When potassium sodium bismuth bromide (KNa₂BiBr₆) in R3 (+0.8% biaxial strain in the (0001) plane) is calculated with MACE-MPA-0 (machine-learned potential) (remark: without LO-TO splitting), the highest zone-center phonon is 156 cm⁻¹.

When Ga₂SeTe₂ in Imm2 is calculated with MACE-MPA-0 (machine-learned potential) (remark: without LO-TO splitting), the highest zone-center phonon is 236 cm⁻¹.

We ran SevenNet-l3i5+D3(BJ) (machine-learned potential) on ScSeF in C2/m (on the lattice of InSeF) (remark: without LO-TO splitting) and found that its highest zone-center phonon is 366 cm⁻¹.

When rock-salt HfN in Fm-3m (+5.4% shear strain between [110] and [001]) is calculated with HSE06 (remark: without LO-TO splitting), the highest zone-center phonon is 515 cm⁻¹.

We ran MACE-MPA-0 (machine-learned potential) on NiAs-type niobium monosulfide in P6₃/mmc (+3% biaxial strain in the (10-10) plane, other dimensions held) (remark: without LO-TO splitting) and found that its highest zone-center phonon is 313 cm⁻¹.

We ran PBEsol on L21 TaNi₂Ga (remark: without LO-TO splitting) and found that its highest zone-center phonon is 198 cm⁻¹.

When aluminum zirconium oxide (Al₂ZrO₅) in Cmcm (+1% biaxial strain in the (001) plane) is calculated with r2SCAN (remark: without LO-TO splitting), the highest zone-center phonon is 849 cm⁻¹.

When intermetallic TiW in Fd3̄m (on the lattice of VW) is calculated with PET-OMAD-S (machine-learned potential) (remark: without LO-TO splitting), the highest zone-center phonon is 306 cm⁻¹.